Calculated properties

Os in P6$_3$/mmc, Sc solute atom at an Os lattice site near the I2 SF on (0001) by RPBE on r2SCAN geometries (remark: not checked against measurements) => segregation energy (on the site nearest the fault plane, negative if bound) -0.673 eV